First-principles data

| Crystal | Case | Functional | Remark | ⁷¹Ga NMR quadrupolar coupling parameter C_Q [MHz] |
|---|---|---|---|---|
| low-density non-crystalline InGaZnO4 (mass density 5.24 g/cm³) | Ga atom (bonded to 5 O; to 4 O without the defect; 3.95 Å from the defect) at an O vacancy holding two H (charge 0; as two H on metals; the missing O was bonded to 1 In, 1 Ga and 1 Zn; nearest metals Ga at 1.7 Å, Zn at 1.8 Å, In at 2.7 Å, Zn at 2.8 Å and In at 3.5 Å) | HSE06 on r2SCAN geometries | such values missed their lab check; a learned potential made the glass | -25.2 |